DFT results

We ran LAK ΔSCF on r2SCAN geometries on a metal with a share of the trapped electrons at interstitial H (charge -1; with two electrons trapped on metals) in amorphous mixed oxide of indium, gallium and zinc in the atomic proportions 1:1:4 (remark: not checked against measurements; a learned potential made the glass; most sites may ionize in a larger cell; some sites include a lasting rearrangement of the glass; most sites are probably less stable than at charge +1) and found that its 1σ width of the Zn 2p core-level shift (CLS) distribution for the 9 sites where that species is Zn is 0.26 eV.
When the metal atom (of those within 4 Å) whose 1s level changes most at interstitial H (charge +1) in amorphous Ga-Zn oxide (Ga:Zn = 1:5) is calculated with HSE06 ΔSCF on r2SCAN geometries (remark: not checked against measurements; a learned potential made the glass; some sites include a lasting rearrangement of the glass), the 1σ width of the Zn 2p core-level shift (CLS) distribution for the 6 sites where that species is Zn is 0.31 eV.